Computed values

Calculations on orthorhombic ordered Zr₀.₅Ti₀.₅O₂ (space group Cmmm, No. 65) with DFT-r2SCAN yield a Vzz(Zr) of -4.81 ×10²¹ V/m², an electric field gradient asymmetry η at the zirconium nucleus of 0.18, a size of the Zr NMR quadrupolar coupling CQ of 20.5 MHz, a highest pure quadrupole resonance frequency of zirconium of 6.10 MHz, a Vzz(Ti) of 4.00 ×10²¹ V/m² and an electric field gradient asymmetry η at the titanium nucleus of 0.11.